{"compound": "cubic cadmium sulfide", "space_group": "#216", "system": "stretched along [110], otherwise unconstrained", "method": "RPBE", "remark": "the same calculation in r2SCAN missed its lab check", "ideal strength in tension (first peak of the true stress vs. strain curve) [GPa]": 6.50}
{"compound": "freestanding (101)-oriented tetragonal ZrO₂ (P42/nmc) thin film with a thickness of 6 cation layers", "system": "orientation indexed to a 3.6 × 3.6 × 5.2 Å cell, clean slab, 1 substitutional Si at Zr sites in each 45 Å² lateral cell, dopants one cation layer below the surface", "method": "r2SCAN+rVV10", "remark": "not checked against measurements", "average change in bond vectors upon doping, cation layer 1 counted from the surface near the dopants [angstrom]": 0.43, "average change in bond vectors upon doping, cation layer 2 counted from the surface near the dopants [angstrom]": 0.34, "average change in bond vectors upon doping, cation layer 3 counted from the surface near the dopants [angstrom]": 0.18, "average change in bond vectors upon doping, cation layer 4 counted from the surface near the dopants [angstrom]": 0.07, "average change in bond vectors upon doping, cation layer 5 counted from the surface near the dopants [angstrom]": 0.03, "average change in bond vectors upon doping, cation layer 6 counted from the surface near the dopants [angstrom]": 0.03}
{"compound": "amorphous In-Ga-Zn oxide (In:Ga:Zn = 2:3:1)", "system": "Ga atom (neighbours O at 1.80, 1.84, 1.87 and 1.90 Å; nearest metal In at 3.04 Å; 4.0 Å from the defect) at an O vacancy with one H 2.3 Å away (charge 0; as H on metal; the missing O was bonded to 2 In and 1 Ga; the metals nearest to the vacant site are Ga at 1.6 Å, In at 1.9 Å, In at 3.3 Å, In at 3.4 Å and Ga at 3.6 Å)", "method": "LAK on r2SCAN geometries", "remark": "not checked against measurements; a learned potential made the glass; the isotropic part lacks core polarization; this form is never the stable one in HSE06", "A_iso(⁶⁹Ga) [MHz]": 43.9, "⁶⁹Ga principal hyperfine coupling (smallest in magnitude) [MHz]": 41.8, "intermediate-magnitude principal component of the gallium-69 hyperfine interaction [MHz]": 42.0, "⁶⁹Ga hyperfine principal value (largest in magnitude) [MHz]": 47.8}
{"compound": "ZrSi2", "space_group": "Cmcm", "system": "Ge migration by the vacancy mechanism, on Si's site, paired with a vacancy of Si, axes c < a < b, rich limits set by the pure elements or spontaneous vacancies, ignoring other compounds", "method": "r²SCAN", "remark": "this method missed its lab check; diffusion in real samples may be far faster", "activation energy of diffusion with equilibrium vacancies, Zr-rich [eV]": 1.25, "activation energy of diffusion with equilibrium vacancies, Si-rich [eV]": 2.04}
{"compound": "(110)-oriented α-PdCl₂", "system": "top Pd atom (originally bonded to 4 Cl) carrying 1 OCH3 (the surface has 1 Cl fewer), cell area 1.55 nm²", "method": "r2SCAN+rVV10", "atoms-in-molecules (AIM) Bader charge of Pd [e]": 0.75, "summed ligand Bader charge [e]": -0.37, "outward relaxation of the Pd atom [angstrom]": -0.01, "smallest bond length linking the palladium atom to the surface [angstrom]": 2.31, "number of bonds still linking the Pd atom to the surface": 3}
{"compound": "Si3N4 on the polar faces of Al0.25Ga0.75N", "system": "N atom (bonded to 3 Si at 1.70 to 1.86 Å; 1.9 Å from the defect's centre; 3.6 Å into the amorphous Si3N4 from the interface at the N face (000-1) of Al0.25Ga0.75N) at a Si dangling bond (backed by three N) (charge -1; 5.2 Å into the amorphous Si3N4 from the interface at the N face (000-1) of Al0.25Ga0.75N) in a stack", "method": "r2SCAN ΔSCF on HSE06 geometries", "remark": "atoms' shifts narrowly missed their lab check; one small model of the interface; includes this model's interface dipole", "N 1s BE shift (reference: mean line position inside defect-free Al₀.₂₅Ga₀.₇₅N) [eV]": -1.27}
{"compound": "rutile germanium dioxide", "system": "Ru substitutional on Ge (RuGe), charge 0, spin 1, about D2h symmetry, nucleus: Ge with 6 O at 1.86 to 1.91 Å, 3.46 Å from the atom with the most spin, mean of 4 alike", "method": "HSE06", "⁷³Ge quadrupolar coupling constant [MHz]": 17.8, "EFG asymmetry parameter η": 0.62, "spin density integrated over the atom's Voronoi cell [electrons]": 0.003, "net s-electron spin within the atom's projector augmented-wave sphere [electrons]": 0.001, "atomic p spin population ρp (PAW sphere) [electrons]": 0.001, "d contribution to the site's PAW-sphere spin magnetisation [electrons]": 0.001}
{"compound": "o-hafnium oxide", "space_group": "#29", "system": "Y–H complex (Y_Hf–Hᵢ), defect charge -2, C1 point symmetry", "method": "RPBE at r2SCAN's lattice", "average distance between the defect H and its 2 neighbouring Hf atoms in a supercell of 96 lattice sites sampled at a single k-point [angstrom]": 2.023}
{"compound": "shorted FeCAP made of (001)-oriented Pca21 Hf₀.₅Zr₀.₅O₂ and W(110) electrodes", "system": "8 cation planes thick, ordered alloy, bcc W strained to fit the film, abrupt single-domain model, polarization counted from cubic fluorite, polarized from bottom to top, with one added O atom in the top electrode, one per 79 Å², neutral cell", "method": "LDA on r2SCAN+rVV10 geometries", "remark": "not checked against measurements", "defect formation energy of the additional O, from O₂ at 0 K, without corrections [eV]": -2.05}
{"compound": "a-InGaZnO₄ (6.9 OH/nm²)", "system": "band of the Al-O stretch of OH bonded to Al and In (mixed with the Al-O stretch of O bonded to Al and two Zn; one mode per cell) at the reacting site after the step O-H* + O-AlCl2* → (O)2AlCl* + HCl (earlier: AlCl3 monomer binds at O-H and loses Cl as HCl), simulation cell of 1.2 nm²", "method": "GGA-PBEsol", "remark": "such values missed their lab check in r2SCAN+rVV10; one small patch, and a learned potential made the glass; other bonds also changed, which the equation doesn't show; the product may have lower forms", "ω_harm [cm^-1]": 688}
{"compound": "the gas-phase dissociative ionization e⁻ + ZrPh(OMe)3 → ZrPh(OMe)2 + OCH3⁺ (rearranged) + 2 e⁻", "method": "B2GP-PLYP-D3(BJ)//ωB97X-D3(BJ)", "remark": "not checked against measurements", "minimum energy thermochemically required for the reaction at 0 K [eV]": 12.33}
{"compound": "a-In–Ga–Zn–O with cation ratio In:Ga:Zn = 3:2:1", "system": "O atom (of a hydroxyl; neighbours Zn at 2.14 Å (which has 5 O), In at 2.18 Å (5 O), In at 2.36 Å (6 O), In at 2.50 Å (6 O); H at 0.978 Å; 0.98 Å from the defect) at interstitial H (charge +1; as a hydroxyl; nearest metals In at 2.3 Å, In at 2.5 Å, In at 2.6 Å, Zn at 2.7 Å and In at 2.8 Å)", "method": "r2SCAN ΔSCF", "remark": "a learned potential made the glass; without the cell's charged background, about 0.2 eV higher per unit of positive charge", "core-electron binding energy shift ΔCEBE of O 1s from the O mean in the defect-free film [eV]": 1.21}
{"compound": "clean C54-TiSi₂(001) slab", "system": "surface Ti atom (bonded to 8 Si, and to Cl of the adsorbate; level with the adsorbate-free surface's top heavy atom; one of 3 alike) beside reacted SiMeCl3 (split into CH3Cl2Si (on Si and Ti) and Cl (on Ti)), 0.64 nm⁻² coverage", "method": "r2SCAN ΔSCF on r2SCAN+rVV10 geometries", "remark": "its lab check passed, but had no case like this; the thin slab distorts; the surface is metastable, as it has a lower form; its calibration, in a metal, may not carry over; other products may be lower", "Ti 2p3/2 BE (vs. EF, one-point calibration to experiment) [eV]": 453.94}
{"compound": "cubic Ga₃AlP₄", "space_group": "#215", "system": "Cu substitutional on Ga (CuGa), alloy with an ordered atomic arrangement", "method": "r2SCAN with HSE06 band edges", "remark": "this method missed its lab check", "most positive stable charge [e]": 0.00, "q_min (lowest stable charge state) [e]": -2}
{"compound": "cubic rhodium", "space_group": "#225", "system": "arsenic atoms randomly occupying rhodium lattice sites, concentration of 2.9 per 100 host sites", "method": "LDA on PBEsol geometries", "density of states at the Fermi level [states/(eV atom)]": 1.2}
{"compound": "gallium nitride", "system": "Mg–Mn complex (MgGa–MnGa), charge +1, spin 1, about Cs symmetry, nucleus: Mg with 4 N at 2.02 to 2.14 Å, part of the defect, 3.19 Å from the atom with the most spin", "method": "PBEsol on HSE06 geometries", "²⁵Mg NQCC [MHz]": 9.64, "spin density integrated over the atom's Voronoi cell [electrons]": 0.007}
{"compound": "4H-SiC (112̄0), clean", "system": "surface Si atom (bonded to 3 C, and to F of the adsorbate; level with the adsorbate-free surface's top heavy atom) beside reacted HF (split into F (on Si) and H (on C)), 0.93 nm⁻² coverage", "method": "r2SCAN+rVV10", "remark": "other products may be lower", "smallest bonded Si–C distance [angstrom]": 1.81, "largest bonded Si–C distance [angstrom]": 1.90, "Si–F bond length to the adsorbate [angstrom]": 1.59}
{"compound": "gas-phase DEA reaction NbCl₅(OH₂) + e⁻ → NbCl₄(OH₂)⁻ + Cl", "method": "CCSD(T)//ωB97X-D3(BJ)", "remark": "not checked against measurements; a large triples correction", "minimum energy thermochemically required for the reaction at 0 K [eV]": 0.46}
{"compound": "bixbyite indium oxide", "space_group": "#206", "system": "N–vacancy complex (NO–VIn), In site type: 6 × O at mean 2.19 Å, spin polarization 0 μB at q = +2 and 1 μB at q = +1", "method": "HSE06", "remark": "it has rearranged away from the named sites; one charge is never the lowest (negative U)", "E(+2/+1) - E_VBM [eV]": 2.40, "E_CBM - E(+2/+1) [eV]": 0.20}
{"compound": "Sn-on-Si substitutional center near the interface of SiO₂ with the polar basal planes of 4H-SiC", "system": "1.2 Å into the amorphous SiO2 from interface 2, the C face, (000-1), of 4H-SiC against SiO2, at a site bonded to 1 C + 3 O, Fermi level at the VBM of 4H-SiC, against grey Sn and Si", "method": "HSE06", "remark": "one site in one model; includes a wider rearrangement of the stack; its depth differs with its charge; a hybrid's energy for a metal is a doubtful reference; not checked against measurements", "defect formation energy in charge state -1 [eV]": 7.87, "defect formation energy in charge state -2 [eV]": 10.70}
{"compound": "BP:Si (F-43m, [Si] = 2.7×10²¹ cm⁻³, 6.25% of the P sublattice)", "system": "neutral dopants in a periodic supercell, undoped r2SCAN lattice parameters, without SOC", "method": "r²SCAN", "remark": "not checked against measurements", "EV(doped) − EV(undoped) with the host cores aligned [eV]": 0.264, "spectral weight retained by the valence band edge [%]": 94, "VBM weight on Si [%]": 5.3, "conduction-band shift ΔEc relative to the undoped crystal, aligned at the host cores [eV]": 0.134, "retained spectral weight at the conduction band minimum (CBM) [%]": 99, "Si-projected weight of the conduction-band edge [%]": 2.3}
{"compound": "Sr/Hf co-doped rocksalt AlN with 12.5% Sr and 12.5% Hf on the cation sites", "system": "fully relaxed Al₃₆Sr₆Hf₆N₄₈ supercell, one special quasi-random structure", "method": "GGA-PBEsol", "remark": "the same calculation in r2SCAN+rVV10 missed its lab check", "E − Ewz [meV per formula unit]": 261.1}
{"compound": "O diffusion along the Σ3 (111)[1-10] symmetric tilt grain boundary in bcc Mo", "method": "r²SCAN", "remark": "this method missed its lab check", "Ea along [11̄0], with any defect formation energy included [eV]": 1.64, "Ea along [112̄], with any defect formation energy included [eV]": 1.65}
{"compound": "bulk solid NiO", "space_group": "Fm-3m", "system": "etch reaction NiO(s) + 2 HCl(g) + 2 CO(g) → NiCl2(CO)2(g) + H2O(g)", "method": "RPBE//r2SCAN+rVV10", "remark": "only r2SCAN+rVV10 has a lab check's verdict", "overall ΔE per removed atom [eV]": -2.04}
{"compound": "tetragonal GaAlSb₂", "space_group": "#115", "system": "Mn substitutional on Al (MnAl), alloy with an ordered atomic arrangement", "method": "HSE06", "shortest Mn–Sb separation, defect charge 0 [angstrom]": 2.68, "Mn displacement from the ideal lattice site, charge state 0 [angstrom]": 0.01, "shortest Mn–Sb separation, defect charge -1 [angstrom]": 2.70, "Mn displacement from the ideal lattice site, charge state -1 [angstrom]": 0.01}
{"compound": "amorphous Ga-Zn-O with Ga:Zn = 2:1", "system": "Zn atom (neighbours O at 1.95, 1.97, 2.06 and 2.12 Å; nearest metal Ga at 2.84 Å; 3.94 Å from the defect) at an O vacancy (charge +2; the missing O was bonded to 3 Ga; nearest metals Ga at 2.5 Å, Ga at 3.3 Å, Zn at 3.3 Å, Zn at 3.4 Å and Ga at 3.5 Å)", "method": "LAK on r2SCAN geometries", "remark": "such values missed their lab check; a learned potential made the glass; includes a lasting rearrangement of the glass", "⁶⁷Zn quadrupolar coupling constant C_Q [MHz]": -20.7, "EFG asymmetry parameter η": 0.86}
{"compound": "SiH(CH₂)(CH₃)₂ + NH₃ abstraction channel of the gas-phase SiH(CH₃)₃ + NH₂ reaction", "method": "ωB97X-D3(BJ)", "length of the reacting C–H bond in the first reactant [angstrom]": 1.10, "Mayer bond index for the C-H bond that reacts in the first reactant": 0.93, "Hirshfeld partial charge on C at the reaction center of the first reactant [e]": -0.24}
{"compound": "InAs (space group F-43m) doped with 5.6×10²⁰ cm⁻³ Sn occupying 3.12% of the As sublattice", "system": "non-SOC calculation, ordered array of charge-neutral dopants, undoped r2SCAN+rVV10 cell parameters", "method": "r²SCAN", "remark": "the same calculation in HSE06 missed its lab check", "band-filling shift of the absorption edge for as many holes in the rigid bands of the dopant-free host [eV]": 0.396, "optical effective mass of the undoped host at the same hole concentration in the rigid-band approximation [mₑ]": 0.473, "unscreened free-carrier plasma energy from rigid emptying of the undoped host's valence bands to the same hole concentration [eV]": 1.27}
{"compound": "the reaction Hf(CH3O)(MeCp)2(CH3)(NH2)* → Hf(CH3O)(MeCp)2(NH2)* + CH3* on Hf/N-terminated HfN(100)", "method": "rev-vdW-DF2", "remark": "this method missed its lab check; only an estimate, as no saddle converged", "activation energy from the adsorbed reactant [eV]": 0.99}
{"compound": "zinc-blende SiGe", "system": "Pd substitutional on Si (PdSi), an ordered alloy, charge +1, spin 1/2, about C3v symmetry, nucleus: Ge with 4 Si at 2.40 to 2.41 Å, 7.96 Å from the atom with the most spin, mean of 3 alike", "method": "DD-PBE0 on HSE06 geometries", "remark": "sensitive to the k-mesh; the isotropic part lacks core polarization", "⁷³Ge Fermi contact hyperfine interaction [MHz]": -3.02, "uniaxial part (A∥ − A_iso)/2 of the Ge-73 hyperfine tensor [MHz]": -0.75}
{"compound": "otherwise H-covered Ge(001)-2×1", "system": "band of the symmetric B-H stretch of BH2 bonded to two Ge (one mode per cell) at the reacting site after the step B2H6(g) → BH3* + BH3(g) (at the two atoms of one dimer (bare Ge and bare Ge)), 2.6 nm² cell", "method": "GGA-PBEsol", "remark": "not checked against measurements; the product may have lower forms", "absolute IR intensity A per cell (E-field perpendicular to the surface) [km/mol]": 18}
{"compound": "one palladium atom replacing titanium at a lattice site 4.2 Å below the terminating aluminum layer of the gamma-phase TiAl (110) surface", "system": "indices given with respect to the four-atom unit cell", "method": "r2SCAN+rVV10 on rescaled rev-vdW-DF2 geometries", "remark": "the same calculation in rev-vdW-DF2 missed its lab check on pure metals; the slab may have a lower magnetic state", "substitutional formation energy E_form (Pd supplied by solid palladium, Ti removed to solid titanium) [eV]": -0.32}